Simulation summary

When orthorhombic Sr2PrInTe5 [Cmc21] (carriers: both) is calculated with DFT-HSE06, the mean mass of the heavier carrier in HSE06 is 1.112 mₑ.
When orthorhombic Ba2PrAlSe5 [Cmc21] (carriers: both) is calculated with DFT-HSE06, the mean mass of the heavier carrier in HSE06 is 0.732 mₑ.